DFT results

At the DFT-PBE level, rhombohedral HgCdC₂O₆ in R3̄ (+3% biaxial strain in the (0001) plane) shows a hole effective mass (harmonic mean over directions) of 1.776 m_e, a strain energy of 8.908 meV per atom and an average in-plane normal stress (+ tensile, − compressive) of 3.918 GPa.

At the DFT-PBEsol level, Al3Sb2As in P3m1 (remark: doubtful: the gap is so narrow that the bands may be inverted) shows a hole effective mass (harmonic mean over directions) of 0.155 m_e.